DFT results

Ge2 Sb1 Te5 V1 (space group P3m1), (0001) plane strained biaxially by +0.8% by rev-vdW-DF2 → net moment 0.23 μB/atom
HfZr2CrF12 (space group R-3m), on the lattice of HfZr2MoF12 by PBE → net moment 0.28 μB/atom